Calculated properties

formula	case	functional	remark	result
wz-AlN:Mg,V with 25% Mg and 12.5% V as percentages of all cation sites	no applied stress, one SQS realization with cell contents Al30Mg12V6N48, uniformly poled (one domain)	PBEsol	the same calculation in r2SCAN+rVV10 missed its lab check; the gap is narrow, which makes responses unsure	piezoelectric tensor component d33 12.9 pm/V; piezoelectric tensor component d31 -4.8 pm/V; piezoelectric tensor component d15 -2.7 pm/V; d33,f piezo coefficient of a clamped thin film (c-axis direction) 8.16 pm/V
wurtzite AlN with Mg on 12.5% of the cation sites and Zr on 12.5% of the cation sites	stress-free, one quasi-random Al36Mg6Zr6N48 cell, single domain	PBEsol	the same calculation in r2SCAN+rVV10 missed its lab check	piezoelectric tensor component d33 18.7 pm/V; piezoelectric tensor component d31 -6.7 pm/V; piezoelectric tensor component d15 -3.1 pm/V; d33,f piezo coefficient of a clamped thin film (c-axis direction) 11.58 pm/V
non-centrosymmetric orthorhombic HfO2 (Pca2_1) with a cation-site La fraction of 12.5%, a compensating O-site vacancy fraction of 3.12% and dopant clustering on adjacent sites	fully relaxed (zero stress), Hf28La4O62 supercell, single ferroelectric domain, Voigt axes 1 ∥ long lattice vector and 3 ∥ P counted from fluorite	r2SCAN	not checked against measurements; the polar phase is strongly distorted; uncertain, as one strain is very soft; functionals disagree widely	piezoelectric tensor component d33 -1.1 pm/V
polar orthorhombic (Pca21) ZrO2 with Sc on 6.25% of the cation sites and Mo on 3.12% of the cation sites	stress-free, one quasi-random Zr29Sc2MoO64 cell, single domain, axis 1 the long one and 3 along the polarization as counted from fluorite	r²SCAN+rVV10	not checked against measurements	piezoelectric tensor component d33 -2.9 pm/V; piezoelectric tensor component d31 -4.8 pm/V; piezoelectric tensor component d32 -3.4 pm/V; piezoelectric tensor component d15 -4.0 pm/V; piezoelectric tensor component d24 8.7 pm/V; d33,f piezo coefficient of a clamped thin film (c-axis direction) -5.23 pm/V
wurtzite Al0.67Sc0.33N containing 2.08 at.% indium relative to total cations	no applied stress, one SQS realization with cell contents Al31Sc16InN48, uniformly poled (one domain)	r²SCAN+rVV10	this method missed its lab check	piezoelectric tensor component d33 22.5 pm/V; piezoelectric tensor component d31 -8.2 pm/V; piezoelectric tensor component d15 -2.5 pm/V; d33,f piezo coefficient of a clamped thin film (c-axis direction) 11.97 pm/V
Ca,Nb-codoped polar orthorhombic ZrO2 (Pca2₁) with 3.12% Ca and 6.25% Nb on the cation sites	mechanically free, single Zr29Nb2CaO64 SQS, monodomain, long axis as 1, polarization as 3, sign of P taken from the fluorite reference	HSE06	not checked against measurements	piezoelectric tensor component d33 -1.5 pm/V; piezoelectric tensor component d31 -5.8 pm/V; piezoelectric tensor component d32 -2.6 pm/V; piezoelectric tensor component d15 -4.4 pm/V; piezoelectric tensor component d24 8.3 pm/V; d33,f piezo coefficient of a clamped thin film (c-axis direction) -3.74 pm/V
Nb,N-codoped polar orthorhombic Hf0.5Zr0.5O2 (Pca2₁) with Nb on 12.5% of cation sites and N on 6.25% of anion sites	mechanically free, single Hf14Zr14Nb4O60N4 SQS, monodomain, long axis as 1, polarization as 3, sign of P taken from the fluorite reference	LDA	not checked against measurements	piezoelectric tensor component d33 -2.1 pm/V; piezoelectric tensor component d31 -1.9 pm/V; piezoelectric tensor component d32 -2.3 pm/V; piezoelectric tensor component d15 -2.9 pm/V; piezoelectric tensor component d24 9.0 pm/V; d33,f piezo coefficient of a clamped thin film (c-axis direction) -3.57 pm/V
wz-AlN:Ca,Zr with 4.17% Ca and 4.17% Zr as percentages of all cation sites	no applied stress, one SQS realization with cell contents Al44Ca2Zr2N48, uniformly poled (one domain)	HSE06	the same calculation in r2SCAN+rVV10 missed its lab check	piezoelectric tensor component d33 7.6 pm/V; piezoelectric tensor component d31 -3.0 pm/V; piezoelectric tensor component d15 -3.0 pm/V; d33,f piezo coefficient of a clamped thin film (c-axis direction) 5.41 pm/V
polar orthorhombic (Pca21) Hf0.5Zr0.5O2 with Be on 6.25% of the cation sites and compensating vacancies on 3.12% of the O sites	stress-free, one quasi-random Hf15Zr15Be2O62 cell, single domain, axis 1 the long one and 3 along the polarization as counted from fluorite	LDA	not checked against measurements	piezoelectric tensor component d33 -0.8 pm/V; piezoelectric tensor component d31 0.3 pm/V; piezoelectric tensor component d32 -2.1 pm/V; piezoelectric tensor component d15 1.7 pm/V; piezoelectric tensor component d24 12.2 pm/V; d33,f piezo coefficient of a clamped thin film (c-axis direction) -1.48 pm/V
polar orthorhombic (Pca21) HfO2 with Yb on 18.8% of the cation sites and compensating vacancies on 4.69% of the O sites	mechanically free, single Hf26Yb6O61 SQS, monodomain, long axis as 1, polarization as 3, sign of P taken from the fluorite reference	r²SCAN+rVV10	not checked against measurements; the polar phase is strongly distorted; a more distorted form of the stress-free polar phase is lower	piezoelectric tensor component d33 0.9 pm/V; piezoelectric tensor component d31 5.1 pm/V; piezoelectric tensor component d32 -2.0 pm/V; piezoelectric tensor component d15 9.2 pm/V; piezoelectric tensor component d24 16.5 pm/V; d33,f piezo coefficient of a clamped thin film (c-axis direction) 1.41 pm/V
wurtzite GaN containing 33.3 at.% ytterbium relative to total cations	no applied stress, one SQS realization with cell contents Ga32Yb16N48, uniformly poled (one domain)	PBEsol	the same calculation in r2SCAN+rVV10 missed its lab check	piezoelectric tensor component d33 16.3 pm/V; piezoelectric tensor component d31 -6.7 pm/V; piezoelectric tensor component d15 -4.6 pm/V; d33,f piezo coefficient of a clamped thin film (c-axis direction) 8.77 pm/V
polar o-ZrO2 with 12.5% of the cations replaced by Al, placed by filling adjacent cation planes normal to its b axis in turn, and 3.12% of the O sites vacant for compensation	fully relaxed (zero stress), Zr28Al4O62 supercell, single ferroelectric domain, Voigt axes 1 ∥ long lattice vector and 3 ∥ P counted from fluorite	r2SCAN	not checked against measurements; the polar phase is strongly distorted	piezoelectric tensor component d33 -1.2 pm/V; piezoelectric tensor component d31 1.2 pm/V; piezoelectric tensor component d32 -2.1 pm/V; piezoelectric tensor component d15 -2.9 pm/V; piezoelectric tensor component d24 21.1 pm/V; d33,f piezo coefficient of a clamped thin film (c-axis direction) -1.56 pm/V
wz-GaN:Be,Sn with 4.17% Be and 4.17% Sn as percentages of all cation sites	no applied stress, one SQS realization with cell contents Ga44Be2Sn2N48, uniformly poled (one domain)	LDA	the same calculation in r2SCAN+rVV10 missed its lab check	piezoelectric tensor component d33 2.8 pm/V; piezoelectric tensor component d31 -1.5 pm/V; piezoelectric tensor component d15 -3.4 pm/V; d33,f piezo coefficient of a clamped thin film (c-axis direction) 2.06 pm/V
wz-AlN:Be,Sn with 12.5% Be and 12.5% Sn as percentages of all cation sites	no applied stress, one SQS realization with cell contents Al36Be6Sn6N48, uniformly poled (one domain)	r2SCAN	the same calculation in r2SCAN+rVV10 missed its lab check	piezoelectric tensor component d33 5.8 pm/V; piezoelectric tensor component d31 -2.4 pm/V; piezoelectric tensor component d15 -2.5 pm/V; d33,f piezo coefficient of a clamped thin film (c-axis direction) 4.34 pm/V
wurtzite AlN containing 8.33 at.% lanthanum relative to total cations	no applied stress, one SQS realization with cell contents Al44La4N48, uniformly poled (one domain)	r²SCAN+rVV10	this method missed its lab check	piezoelectric tensor component d33 6.2 pm/V; piezoelectric tensor component d31 -2.6 pm/V; piezoelectric tensor component d15 -4.5 pm/V; d33,f piezo coefficient of a clamped thin film (c-axis direction) 4.46 pm/V
Ga,F-codoped polar orthorhombic ZrO2 (Pca2₁) with Ga on 12.5% of cation sites and F on 6.25% of anion sites	mechanically free, single Zr28Ga4O60F4 SQS, monodomain, long axis as 1, polarization as 3, sign of P taken from the fluorite reference	r²SCAN+rVV10	not checked against measurements; uncertain, as one strain is very soft; functionals disagree widely	piezoelectric tensor component d33 -1.3 pm/V
polar orthorhombic (Pca21) Hf0.75Zr0.25O2 with La on 6.25% of the cation sites and compensating vacancies on 1.56% of the O sites	mechanically free, single Hf23Zr7La2O63 SQS, monodomain, long axis as 1, polarization as 3, sign of P taken from the fluorite reference	HSE06	not checked against measurements	piezoelectric tensor component d33 -1.8 pm/V; piezoelectric tensor component d31 -4.3 pm/V; piezoelectric tensor component d32 -2.0 pm/V; piezoelectric tensor component d15 -5.4 pm/V; piezoelectric tensor component d24 5.6 pm/V; d33,f piezo coefficient of a clamped thin film (c-axis direction) -3.58 pm/V
wurtzite Ga0.75Sc0.25N containing 16.7 at.% boron relative to total cations	no applied stress, one SQS realization with cell contents Ga28Sc12B8N48, uniformly poled (one domain)	LDA	the same calculation in r2SCAN+rVV10 missed its lab check	piezoelectric tensor component d33 9.8 pm/V; piezoelectric tensor component d31 -4.2 pm/V; piezoelectric tensor component d15 -3.2 pm/V; d33,f piezo coefficient of a clamped thin film (c-axis direction) 5.75 pm/V
wz-AlN:In,La with 4.17% In and 4.17% La as percentages of all cation sites	no applied stress, one SQS realization with cell contents Al44In2La2N48, uniformly poled (one domain)	r2SCAN	the same calculation in r2SCAN+rVV10 missed its lab check	piezoelectric tensor component d33 5.4 pm/V; piezoelectric tensor component d31 -2.3 pm/V; piezoelectric tensor component d15 -3.7 pm/V; d33,f piezo coefficient of a clamped thin film (c-axis direction) 4.02 pm/V
wurtzite-type Al0.67Sc0.33N substituted with magnesium on 18.8% of the cation sites and compensating nitrogen vacancies on 6.25% of the nitrogen sites	no applied stress, one SQS realization with cell contents Al23Sc16Mg9N45, uniformly poled (one domain)	r2SCAN	the same calculation in r2SCAN+rVV10 missed its lab check	piezoelectric tensor component d33 52.8 pm/V; piezoelectric tensor component d31 -16.7 pm/V; piezoelectric tensor component d15 -2.1 pm/V; d33,f piezo coefficient of a clamped thin film (c-axis direction) 23.06 pm/V
Pca2_1 HfO2:Si (6.25% of cation sites) with the dopants placed in successive adjacent cation planes perpendicular to the polar phase's c axis	fully relaxed (zero stress), Hf30Si2O64 supercell, single ferroelectric domain, Voigt axes 1 ∥ long lattice vector and 3 ∥ P counted from fluorite	LDA	not checked against measurements; uncertain, as one strain is very soft	piezoelectric tensor component d33 -2.1 pm/V; piezoelectric tensor component d31 -3.1 pm/V; piezoelectric tensor component d32 -1.3 pm/V; piezoelectric tensor component d15 -3.5 pm/V; piezoelectric tensor component d24 7.8 pm/V
Al,Gd-codoped polar orthorhombic (Pca2_1) ZrO2 with Al on 6.25% and Gd on 6.25% of the cation sites and compensating vacancies on 3.12% of the O sites	mechanically free, single Zr28Al2Gd2O62 SQS, monodomain, long axis as 1, polarization as 3, sign of P taken from the fluorite reference	LDA	not checked against measurements; a more distorted form of the stress-free polar phase is lower	piezoelectric tensor component d33 -6.3 pm/V; piezoelectric tensor component d31 -0.9 pm/V; piezoelectric tensor component d32 -1.9 pm/V; piezoelectric tensor component d15 -2.3 pm/V; piezoelectric tensor component d24 12.1 pm/V; d33,f piezo coefficient of a clamped thin film (c-axis direction) -7.19 pm/V
wurtzite GaN containing 33.3 at.% lutetium relative to total cations	no applied stress, one SQS realization with cell contents Ga32Lu16N48, uniformly poled (one domain)	r²SCAN+rVV10	this method missed its lab check	piezoelectric tensor component d33 14.1 pm/V; piezoelectric tensor component d31 -5.8 pm/V; piezoelectric tensor component d15 -4.1 pm/V; d33,f piezo coefficient of a clamped thin film (c-axis direction) 7.81 pm/V
wz-GaN:Ca,Sn with 8.33% Ca and 8.33% Sn as percentages of all cation sites	no applied stress, one SQS realization with cell contents Ga40Ca4Sn4N48, uniformly poled (one domain)	r²SCAN+rVV10	this method missed its lab check	piezoelectric tensor component d33 4.6 pm/V; piezoelectric tensor component d31 -2.2 pm/V; piezoelectric tensor component d15 -4.5 pm/V; d33,f piezo coefficient of a clamped thin film (c-axis direction) 3.18 pm/V